First-principles data

We ran DFT-HSE06 on LiCd₂GaTe₄ (I4̄2m, tetragonal) and found that its volume is 32.7 Å³/atom.

When MgSc2SiSe6 (R-3) is calculated with SevenNet-l3i5 (machine-learned potential), the elastic constant C44 is 30.05 GPa, the Poisson's ratio (Hill average) is 0.278, the longitudinal speed of sound in a polycrystal is 4.425 km/s, the transverse speed of sound in a polycrystal is 2.456 km/s and the elastic Debye temperature is 286.4 K.